Computed values

| formula | symmetry | case | method | remark | result |
|---|---|---|---|---|---|
| La_Al at the 180° (101̄0) domain wall in wurtzite AlN | - | zigzag inversion domain boundary (IDB*), charge state q = 0, one defect per 185 Å² of wall | r2SCAN on r2SCAN+rVV10 geometries | not checked against measurements; a deeper place may be missing | defect binding energy at the domain wall, where positive values favour binding 0.072 eV |
| a single Pt adatom on monolayer WS2 under 1.5% of biaxial tension | - | - | transition-state theory on HSE06//r2SCAN+rVV10 with r2SCAN+rVV10's prefactor | the same calculation in r2SCAN+rVV10 missed its lab check on barriers | k_hop per path along the easiest direction (T = 25 °C) 3800 s⁻¹; k_hop per path along the easiest direction (T = 100 °C) 270000 s⁻¹; k_hop per path along the easiest direction (T = 250 °C) 3.4e+07 s⁻¹; k_hop per path along the easiest direction (T = 400 °C) 4.9e+08 s⁻¹ |
| freestanding InSe monolayer with one Se atom replaced by NO | - | - | dielectric-dependent range-separated hybrid r2SCAN | - | largest stable q (signed) 1 e; q_min (stable charge states) -1 e |
| amorphous phase of In-Ga-Zn-O with 3:2:1 cation stoichiometry | - | Ga atom (bonded to 4 O; 2.61 Å from the defect) at interstitial H (charge -1; as a hydroxyl; nearest metals In at 2.5 Å, In at 2.6 Å, Ga at 2.6 Å, In at 2.6 Å and In at 2.8 Å) | LAK on r2SCAN geometries | such values missed their lab check; a learned potential made the glass; it may ionize in a larger cell; metals trap two of the electrons, and in HSE06 such forms are almost never as stable as charge +1 | C_Q(⁷¹Ga) 17.7 MHz |
| Ge | Fd-3m | cleavage through a sheet of P on Ge sites in the (111) plane, 1.79 P per nm² or 1 per 4 primitive cells of the plane, neutral cell, cut between atomic planes 2.46 Å apart, with P in the crystal before cleaving | r2SCAN | - | Bader charge on P -0.58 e; closest P-Ge contact 2.412 Å |
| orthorhombic lead(II) zirconate | - | vanadium at the Pb position, at the 4h position surrounded by 8 O atoms at 2.73 Å on average, optimal growth conditions for incorporation there, with V and Pb chemical potentials of -3.65 and 0 eV referenced to the pure elements | r2SCAN with HSE06 band edges | not checked against measurements | formation energy in the -3 charge state with the Fermi level at the valence band maximum 14.00 eV; defect formation energy at mid-gap 2.19 eV |
| Si(110):H (1 H per top Si) + 0.8 HCl/nm² | - | recoil ejection of H from the surface, 1.25 nm² slab at 0 K, outermost H with 1 bond to substrate Si, launched at 3.875 eV along the outward normal, single run | r2SCAN molecular dynamics | - | upward displacement of the H atom at 2.08 fs 0.53 Å; upward displacement of the H atom at 4.75 fs 1.05 Å; upward displacement of the H atom at 8.68 fs 1.56 Å; upward displacement of the H atom at 14.18 fs 2.05 Å |
| AlH2(Me-amd) adsorbed on Al/Ru-terminated RuAl(110) | - | Me-amd: N,N'-dimethylacetamidinate | detailed balance with unit sticking on RPBE//rev-vdW-DF2 | the same calculation in rev-vdW-DF2 missed its lab check on binding energies | log10 of the rate constant for desorption in s⁻¹ at 200 °C -14.7; log10 of the rate constant for desorption in s⁻¹ at 300 °C -9.2; log10 of the rate constant for desorption in s⁻¹ at 400 °C -5.4 |